First-principles data

Within r²SCAN, the (110) surface of VRuAs [F-43m] (ending in VRuAs over VRuAs) is found to have an out-of-plane displacement of outer vanadium atoms (positive away from the slab centre) of -0.12 Å, an out-of-plane displacement of outer ruthenium atoms (positive away from the slab centre) of -0.11 Å and an out-of-plane displacement of outer arsenic atoms (positive away from the slab centre) of 0.14 Å.